{"formula": "ordered W0.5Mo0.5Co3", "sg": "P-6m2", "xc": "GGA-PBEsol", "magnetic moment [μB per atom]": 0.14}
{"formula": "CaMn2PAs", "sg": "P3m1", "xc": "GGA-PBE", "magnetic moment [μB per atom]": 0.00}
{"formula": "Sr2TiRuO6", "sg": "I4/m", "case": "+2.4% biaxial strain in the (001) plane", "xc": "rev-vdW-DF2", "magnetic moment [μB per atom]": 0.20}
{"formula": "MnBi2Te4", "case": "freestanding sheet", "xc": "LDA", "magnetic moment [μB per atom]": 0.71}
{"formula": "SbFeCTe", "sg": "Pmn21", "xc": "HSE", "magnetic moment [μB per atom]": 0.02}
{"formula": "CaTiFe4", "sg": "F-43m", "xc": "rev-vdW-DF2", "remark": "doubtful", "magnetic moment [μB per atom]": 0.86}
{"formula": "Mn2OS", "sg": "R-3m", "case": "spins alternating (10-11) planes", "xc": "GGA-PBEsol", "magnetic moment [μB per atom]": 0.00}
{"formula": "CsCuI3", "sg": "P6_3/mmc", "case": "on the lattice of CsMnI3", "xc": "LDA", "magnetic moment [μB per atom]": 0.00}